DFT results

- AlCoTi (001) in #63, 6.0 Å film: mBEEF calculated VBM–CBM gap 0.00 eV
- ZnRhRuTi (110) in #99, 4.3 Å film: hybrid DFT (HSE06) calculated VBM–CBM gap 0.00 eV
- Au2Nb3Ta in #74: hybrid DFT (HSE06) calculated VBM–CBM gap 0.00 eV
- BiGaSn6 in #123: DFT (LDA) calculated VBM–CBM gap 0.00 eV
- Cu4Zn3 in C2/m: hybrid DFT (HSE06) calculated VBM–CBM gap 0.00 eV
- GaTaSc in #129: DFT (r2SCAN) calculated VBM–CBM gap 0.00 eV
- Au2Pd5V (100) in #139, 3.9 Å film: PBEsol+DMFT calculated VBM–CBM gap 0.00 eV
- Cd3Mg2Se2Te3 (010) in #8, 6.7 Å film: hybrid DFT (HSE06) calculated VBM–CBM gap 2.66 eV